Simulation summary

Crystal & Case & Theory & Remark & Energy of the activated complex relative to the reactant in the gas phase [eV] \\
\hline
C2H2* → 2 CH* step on Rh(111) bearing an adlayer of 6.0 CO/nm² & 1.01 nm² cell & rev-vdW-DF2 & this method missed its lab check on clean surfaces' barriers; any barrier to entering the layer is left out & -2.12 \\
H2O2(ads) → OOH(ads) + H(ads) on the Mo(110) surface & - & r²SCAN+rVV10//rev-vdW-DF2 & the same calculation in rev-vdW-DF2 missed its lab check; only an estimate, as no saddle converged; a reactant or product has no intact minimum & -0.89 \\
reaction Ru(EtCp)(dmpd)* → Ru(cyclo[C(CHCH3)CHCHCHCH])(dmpd)* + H* on Ru(0001) precovered with 7.5 NH per nm² & 1.59 nm² cell, dmpd: 2,4-dimethylpentadienyl & RPBE//rev-vdW-DF2 & any barrier to entering the layer is left out & 2.20 \\